First-principles data

We ran DFT (r2SCAN) on an H atom (neighbours Zn at 1.68 Å (which has 2 O), Ga at 1.73 Å (3 O); nearest O at 2.58 and 2.59 Å) at an O vacancy holding two H (charge +1; as two H on metals; the missing O was bonded to 1 Ga and 2 Zn; nearest metals Zn at 1.8 Å, Ga at 2.2 Å, Zn at 2.5 Å, Zn at 3.3 Å and Ga at 3.7 Å) in amorphous InGaZnO<sub>4</sub> with a low mass density of 5.53 g cm⁻³ (remark: a learned potential made the glass; the structure isn't a minimum in HSE06; this form is never the stable one in HSE06) and found that its ¹H Fermi contact hyperfine coupling is 256 MHz, its principal ¹H hyperfine coupling constant of least magnitude is 253 MHz, its principal ¹H hyperfine coupling constant of intermediate magnitude is 255 MHz and its strongest principal hyperfine coupling to the hydrogen-1 nucleus is 260 MHz.